Calculated properties

Crystal; Space group; Case; Theory; Remark; Defect formation energy [eV]
monoclinic CsRbGa2S4; C2; neutral Rb on the Cs site (Rb_Cs), 32-atom supercell, referenced to the pure elements; revPBE+D3(BJ); doubtful: it includes the strain energy of another functional's geometry; 0.15
tetragonal CsKH2F4; I422; neutral Cs-site vacancy (V_Cs), (001) biaxial strain ε = -1.5%, 32-atom cell, relative to the pure elements; MACE-MPA-0 (machine-learned potential); -; 4.33
SnPtS2Se2; P-3m1; neutral S vacancy, 24-atom cell, from the pure elements; LDA; doubtful: it includes the strain energy of another functional's geometry; 1.84
orthorhombic SnGeSi2O8; Imm2; neutral interstitial H (H_i), 36-atom supercell, referenced to the pure elements; r²SCAN; -; 2.56
hexagonal ReRuB4; P-6m2; neutral B-site vacancy (V_B) (site 2 of 2), 24-atom supercell, referenced to the pure elements; r²SCAN; -; 2.66
delta-Al3Ni2; P-3m1; neutral Al vacancy (6-fold site), 30-atom cell, Al-rich; LDA; doubtful: it includes the strain energy of another functional's geometry; 3.52
rock-salt ScN; -; neutral Sc-site vacancy (V_Sc), 32-atom host supercell, N-rich regime; GGA-PBE; -; 5.35
TaWMo2Si8; Pmmm; neutral Ta-on-Si antisite (next to 4 Mo, 5 Si and 1 Ta), 24-atom cell, from the pure elements; AM05; doubtful: it includes the strain energy of another functional's geometry; 2.54
SnF2; P212121; neutral Cu interstitial, 24-atom cell, Sn-rich; GGA-PBE; doubtful: it includes the strain energy of another functional's geometry; 3.02
trigonal WMoS3Se; P3m1; neutral W on the Mo site (W_Mo), 24-atom supercell, referenced to the pure elements; MACE-MPA-0 (machine-learned potential); doubtful: it includes the strain energy of another functional's geometry; 0.17
rhombohedral Mg2SnGeO6; R3; neutral Sn on the Ge site (Sn_Ge), 40-atom supercell, referenced to the pure elements; PET-OMAD-S (machine-learned potential); -; 0.46
Cd5S2SeTe2; Cm; neutral S vacancy (site 2 of 2), 30-atom cell, from the pure elements; GGA-PBEsol; -; 2.75
monoclinic BaSrSb4O12; P2/m; neutral Sb-site vacancy (V_Sb) (site 2 of 2), 36-atom supercell, referenced to the pure elements; GGA-PBE; doubtful; 12.59
monoclinic InGa5P6; Cm; neutral In on the P site (In_P) (site 1 of 4), 36-atom supercell, referenced to the pure elements; PET-OMat-S (machine-learned potential); -; 2.99
orthorhombic ordered Ta0.125Nb0.875N; Fmm2; neutral Nb-site vacancy (V_Nb) (site 1 of 4), 32-atom supercell, referenced to the pure elements; GGA-PBEsol; -; 3.87
rhombohedral In4PAsSb2; R3m; neutral P on the Sb site (P_Sb) (site 2 of 2), 32-atom supercell, referenced to the pure elements; PET-OMat-S (machine-learned potential); -; -0.20
Zr3CN2; P-3m1; neutral N interstitial, 24-atom cell, from the pure elements; PET-OMAD-S (machine-learned potential); -; 2.48
SnSi3Ge4; R3m; neutral Ge vacancy (site 3 of 4), 32-atom cell, from the pure elements; PET-OMat-S (machine-learned potential); -; 1.27
Ge3Si3N8; R3; neutral Si vacancy, 28-atom cell, from the pure elements; GGA-PBE; -; 9.54
tetragonal ordered Ge0.5Si0.5O2; P-42_1m; neutral O-site vacancy (V_O) (next to 1 Ge and 2 Si), 24-atom supercell, referenced to the pure elements; GGA-PBEsol; -; 5.11
In2Ga2AlP5; Cm; neutral P vacancy (site 5 of 5), 30-atom cell, from the pure elements; GGA-PBEsol; -; 3.04
RbAu4In2; I4/mcm; neutral In vacancy, 28-atom cell, from the pure elements; GGA-PBEsol; -; 1.64
trigonal NbMo3S7Se; P3m1; neutral Nb on the Mo site (Nb_Mo) (site 2 of 3), 36-atom supercell, referenced to the pure elements; rev-vdW-DF2; doubtful: it includes the strain energy of another functional's geometry; -0.65
orthorhombic Pb3ZrTi2O9; Cmm2; neutral Zr on the Ti site (Zr_Ti), 30-atom supercell, referenced to the pure elements; GGA-PBEsol; -; -0.54
InGaO3; R32; neutral In vacancy, 40-atom cell, from the pure elements; GGA-PBE; doubtful: it includes the strain energy of another functional's geometry; 7.35
rhombohedral InSnPBr; R3m; neutral P-site vacancy (V_P), 28-atom supercell, referenced to the pure elements; r²SCAN; doubtful: it includes the strain energy of another functional's geometry; 0.41
hexagonal W2MoN3; P-6m2; neutral N-site vacancy (V_N) (next to 6 W), 24-atom supercell, referenced to the pure elements; r²SCAN; -; 0.35
L10 MnGa; -; neutral Ga on the Mn site (Ga_Mn), 32-atom host supercell, Ga-rich regime; vdW-DF-C09; doubtful: it includes the strain energy of another functional's geometry; 0.59
rhombohedral Mg2GeHfO6; R3; neutral Mg-site vacancy (V_Mg) (site 2 of 2), 40-atom supercell, referenced to the pure elements; GGA-PBEsol; -; 8.86
monoclinic ordered In0.8Ga0.2As; Cm; neutral In-site vacancy (V_In) (site 2 of 4), 30-atom supercell, referenced to the pure elements; GGA-PBE; doubtful: it includes the strain energy of another functional's geometry; 2.43
TaC; P63mc; neutral C vacancy (site 1 of 2), 32-atom cell, Ta-rich; PET-MAD-S 1.6 (machine-learned potential); -; 1.48
perovskite KMgF3; -; neutral interstitial O (O_i), 40-atom supercell, referenced to the pure elements; PBE+D3; doubtful: it includes the strain energy of another functional's geometry; 3.57